We ran hybrid DFT (HSE06) on cubic perovskite MgCsF3 and found that its theoretical band gap is 9.09 eV.

When MgS2 [Pnnm] is calculated with hybrid DFT (HSE06), the theoretical band gap is 3.04 eV.

We ran vdW-DF-cx on SiS2 [P21/c] and found that its theoretical band gap is 2.89 eV.

We ran hybrid DFT (HSE06) on BaSn2O3 [R-3m] and found that its theoretical band gap is 1.25 eV.